DFT results

When a sheet of Cu2TeCl6 (R-3) (1 ML) is calculated with HSE06+D3, the computed band gap is 2.9 eV.
When a (101) film of NbIr (t ≈ 9 Å, outermost Nb atoms replaced with V) is calculated with DFT-HSE06, the computed band gap is 0.0 eV.
When the Mg2Pb2SnS5(11-20) surface (R3m) (5.9 Å thick film) is calculated with DFT-HSE06, the computed band gap is 1.3 eV.
We ran DFT-HSE06 on a (001) film of AgNiO2 (thickness ≈ 7 Å, indices referred to the ordered cell, Na substituted for the outermost Ag) and found that its computed band gap is 0.0 eV.
When the (11-20) surface of Ga4BAs3Sb2 (R3m) (4.0 Å film) is calculated with DFT-HSE06, the computed band gap is 2.0 eV.
We ran DFT-HSE06 on a (010) film of TlCdSb (about 10 Å thick, with In for the outermost Tl) and found that its computed band gap is 0.4 eV.
When the YPt2Ge(110) surface (Pnma) (7.6 Å thick film) is calculated with MS-PBEl, the computed band gap is 0.0 eV.
When the (10-10) surface of Ca2Mg3Ir (P63/mmc) (10.2 Å film) is calculated with DFT-HSE06, the computed band gap is 0.0 eV.
When MnCo4Ni2 (Cm) is calculated with DFT (LDA), the computed band gap is 0.0 eV.
We ran DFT-HSE06 on the (100) surface of AlB5N6 (C2) (7.9 Å film) and found that its computed band gap is 3.5 eV.
When the Ni2CuGe4(0001) surface (R-3m) (16.2 Å thick film) is calculated with DFT-PBEsol, the computed band gap is 0.0 eV.
We ran DFT (LDA) on Ta5Pd (P4/mmm) and found that its computed band gap is 0.0 eV.
We ran HSE12s on the Ca2NH(001) surface (Fd-3m) (12.5 Å thick film) and found that its computed band gap is 2.2 eV.
We ran DFT-r2SCAN on the VWMo2Si8(010) surface (Cmm2) (7.8 Å thick film) and found that its computed band gap is 0.0 eV.
When ZrTi2Ir2RhIn3 (Amm2) is calculated with DFT-HSE06, the computed band gap is 0.0 eV.
We ran r²SCAN0 on CsMgZn3As3 (Pmm2) and found that its computed band gap is 1.9 eV.
We ran DFT-HSE06 on the (11-20) surface of MnMoP2 (P63/mmc) (6.4 Å film) and found that its computed band gap is 0.0 eV.
We ran r²SCAN+rVV10 on Cd3O2S (Cc) and found that its computed band gap is 0.4 eV.
When the (001) surface of Pd4Ag (Immm) (13.8 Å film) is calculated with DFT-HSE06, the computed band gap is 0.0 eV.
When the (10-10) surface of Sc2S3 (R-3c) (7.4 Å film) is calculated with DFT-HSE06, the computed band gap is 2.7 eV. When bulk Sc2S3 (Fddd) is measured, the band gap is 2.78 eV.
We ran r²SCAN+D3(BJ) on a sheet of Pt4SSe4Te3 (Pm) (1 layer) and found that its computed band gap is 0.5 eV.
When a (10-10) film of Sc3NiAl3Si2 (thickness ≈ 11 Å, indices referred to the ordered cell, Mg substituted for the outermost Sc) is calculated with DFT-PBEsol, the computed band gap is 0.0 eV.
We ran HISS on PtNi6Zn2 (C2/m) and found that its computed band gap is 0.0 eV.
When Ti4AuGaC2 (P-6m2) is calculated with DFT-HSE06, the computed band gap is 0.0 eV.